{"compound": "interstitial Be in a-SiN:H with 20 at.% H", "system": "charge state 0, averaged over the lowest-energy site in each cell", "method": "PBEsol on r²SCAN geometries", "remark": "not checked against measurements; the glass is a bond-switching model; the glass settled further in some cells; the guest binds to a flaw of the glass in some cells; this method may prefer other sites", "insertion energy relative to bulk Be [eV]": -1.25, "solution energy referenced to the isolated Be atom [eV]": -5.24}
{"compound": "Ni-Al compound Ni2Al3", "space_group": "No. 164", "system": "substitutional Hf impurity at the Al site, lowest of the nonequivalent sites, elemental-reference or zero-vacancy-energy bounds for the rich limits, equilibrium with other compounds disregarded", "method": "optB86b-vdW on r²SCAN geometries", "remark": "not checked against measurements", "dissolution energy of Hf from bulk Hf (Ni-rich) [eV]": -0.04, "dissolution energy of Hf from bulk Hf (Al-rich) [eV]": 0.99}
{"compound": "CoSi2", "space_group": "Fm-3m", "system": "Ga on Co's site", "method": "r2SCAN meta-GGA", "remark": "not checked against measurements", "dissolution energy of Ga with elemental bulk Ga and Co as reference states [eV]": 2.09}
{"compound": "an extra Mg atom in amorphous Ni60Nb40", "system": "relaxed from the largest voids, mean over sites", "method": "PBEsol on r²SCAN geometries", "remark": "not checked against measurements; a learned potential made the glass", "insertion energy relative to bulk Mg [eV]": 1.15}
{"compound": "an extra Ni atom in amorphous Zn2SiO4", "system": "charge 0, mean over cells' lowest sites", "method": "r²SCAN+rVV10 on r²SCAN geometries", "remark": "not checked against measurements; a learned potential made the glass; charge or spin leaves the guest in some cells", "insertion energy relative to bulk Ni [eV]": 1.35, "solution energy referenced to the isolated Ni atom [eV]": -3.49}
{"compound": "HfC (hafnium carbide)", "space_group": "No. 225", "system": "substitutional Os impurity at the Hf site", "method": "RPBE on r²SCAN geometries", "remark": "not checked against measurements", "dissolution energy of Os with elemental bulk Os and Hf as reference states [eV]": 4.22}
{"compound": "IrO2 (iridium oxide)", "space_group": "No. 136", "system": "substitutional Au impurity at the O site, rich limits from the elemental reference phases or the onset of spontaneous vacancy formation, neglecting secondary compound phases", "method": "PBEsol on r²SCAN geometries", "remark": "not checked against measurements", "dissolution energy of Au from bulk Au (Ir-rich) [eV]": 5.87, "dissolution energy of Au from bulk Au (O-rich) [eV]": 7.19}
{"compound": "Ni2Si", "space_group": "Pnma", "system": "Nb on Ni's site, the lowest of the inequivalent sites, rich limits set by the pure elements or spontaneous vacancies, ignoring other compounds", "method": "RPBE on r²SCAN geometries", "remark": "not checked against measurements", "dissolution energy of Nb from bulk Nb (Ni-rich) [eV]": 0.77, "dissolution energy of Nb from bulk Nb (Si-rich) [eV]": 0.00}
{"compound": "Ru-Al compound RuAl", "space_group": "No. 221", "system": "substitutional Be impurity at the Al site, rich limits from the elemental reference phases or the onset of spontaneous vacancy formation, neglecting secondary compound phases", "method": "PBEsol on r²SCAN geometries", "remark": "not checked against measurements", "dissolution energy of Be from bulk Be (Ru-rich) [eV]": 0.12, "dissolution energy of Be from bulk Be (Al-rich) [eV]": 1.37}
{"compound": "an extra Ir atom in amorphous Y2Si2O7", "system": "charge +3, Fermi level at mid-gap, mean over cells' lowest sites", "method": "r2SCAN meta-GGA", "remark": "not checked against measurements; a learned potential made the glass; the glass settled further in some cells", "insertion energy relative to bulk Ir [eV]": 4.92, "solution energy referenced to the isolated Ir atom [eV]": -2.18}
{"compound": "interstitial Fe in a-SiN:H with 20 at.% H", "system": "charge q = -1, EF − E_VBM = Eg/2, mean of the per-cell minimum-energy sites", "method": "HSE06 on r²SCAN geometries", "remark": "not checked against measurements; the glass is a bond-switching model; the glass settled further in some cells; this method may prefer other sites", "solution energy referenced to the isolated Fe atom [eV]": -1.46}
{"compound": "Li interstitial in a-Ru37Ta37N26", "system": "seeded in the largest open-volume sites and relaxed, site-averaged", "method": "PBEsol on r²SCAN geometries", "remark": "not checked against measurements; a learned potential made the glass", "insertion energy relative to bulk Li [eV]": -0.32}
{"compound": "Ta5N6", "space_group": "P63/mcm", "system": "F trapped at a vacancy of Ta, the lowest of the inequivalent Ta sites, F next to 2 Ta and 4 N, including the vacancy's formation, F taken from F2 gas, removed Ta referred to the pure element", "method": "RPBE on rescaled r²SCAN geometries", "remark": "not checked against measurements; the real crystal is probably full of vacancies, unlike this ideal one; a site further from the vacancy may bind it more", "heat of solution without zero-point correction [eV]": -0.07, "E_sol incl. r2SCAN ZPE [eV]": -0.01}
{"compound": "ZrN", "space_group": "Fm-3m", "system": "Ge on Zr's site, rich limits set by the pure elements or spontaneous vacancies, ignoring other compounds", "method": "RPBE on r²SCAN geometries", "remark": "not checked against measurements", "dissolution energy of Ge from bulk Ge (Zr-rich) [eV]": 4.57, "dissolution energy of Ge from bulk Ge (N-rich) [eV]": 2.60}
{"compound": "Ru-Al compound Ru2Al3", "space_group": "No. 139", "system": "B bound to the Ru vacancy, B with 4 Ru and 1 Al neighbours, one Al moved onto an Ru site, vacancy formation included, B from α-rhombohedral B, removed Ru referenced to the pure element", "method": "PBEsol on rescaled r²SCAN geometries", "remark": "not checked against measurements", "heat of solution without zero-point correction [eV]": 2.10}
{"compound": "Ta4N5 (tantalum nitride)", "space_group": "No. 87", "system": "interstitial Re", "method": "PBEsol on r²SCAN geometries", "remark": "not checked against measurements", "heat of solution of Re from bulk rhenium [eV]": 3.31}
{"compound": "Os-Al compound OsAl", "space_group": "No. 221", "system": "substitutional vanadium impurity at the Al site", "method": "PBEsol on r²SCAN geometries", "remark": "not checked against measurements", "dissolution energy of V with elemental bulk V and Al as reference states [eV]": -0.35}
{"compound": "ZrB2", "space_group": "P6/mmm", "system": "F trapped at a vacancy of Zr, F next to 1 B, including the vacancy's formation, F taken from F2 gas, removed Zr referred to the pure element", "method": "r2SCAN meta-GGA", "remark": "not checked against measurements", "heat of solution without zero-point correction [eV]": 4.79, "dissolution energy including zero-point vibrational energy [eV]": 4.83}
{"compound": "TiSi2 (titanium silicide)", "space_group": "No. 63", "system": "substitutional Sb impurity at the Si site, lowest of the nonequivalent sites, elemental-reference or zero-vacancy-energy bounds for the rich limits, equilibrium with other compounds disregarded", "method": "PBEsol on r²SCAN geometries", "remark": "not checked against measurements", "dissolution energy of Sb from bulk Sb (Ti-rich) [eV]": 0.69, "dissolution energy of Sb from bulk Sb (Si-rich) [eV]": 1.70}
{"compound": "Au-Al compound AuAl2", "space_group": "No. 225", "system": "substitutional Pt impurity at the Au site", "method": "RPBE on r²SCAN geometries", "remark": "not checked against measurements", "dissolution energy of Pt with elemental bulk Pt and Au as reference states [eV]": -1.58}
{"compound": "Ni interstitial in a-MgAl2O4", "system": "charge q = +2, EF − E_VBM = Eg/2, mean of the per-cell minimum-energy sites", "method": "HSE06 on r²SCAN geometries", "remark": "not checked against measurements; a learned potential made the glass", "solution energy referenced to the isolated Ni atom [eV]": -2.67}
{"compound": "Mo2C (molybdenum carbide)", "space_group": "No. 60", "system": "interstitial Cl, lowest-energy site, Cl coordinated by 6 Mo and 3 C, host C atoms relaxed off their lattice sites, Cl supplied by HCl releasing H2", "method": "r²SCAN+rVV10 on rescaled r²SCAN geometries", "remark": "not checked against measurements; the lowest interstitial has a host atom off its site, which may take a high barrier to reach; in the undisturbed crystal it would dissolve less, bind to vacancies more strongly and perhaps move faster", "heat of solution without zero-point correction [eV]": 5.69, "E_sol incl. r2SCAN ZPE [eV]": 5.70}
{"compound": "Al-Sc compound Al3Sc", "space_group": "No. 221", "system": "substitutional Cd impurity at the Al site", "method": "PBEsol on r²SCAN geometries", "remark": "not checked against measurements", "dissolution energy of Cd with elemental bulk Cd and Al as reference states [eV]": 0.34}
{"compound": "HfB2", "space_group": "P6/mmm", "system": "interstitial Co", "method": "RPBE on r²SCAN geometries", "remark": "not checked against measurements; may not be converged with the cell's size; it pushes an atom of B off its site", "heat of solution of Co from bulk cobalt [eV]": 6.27}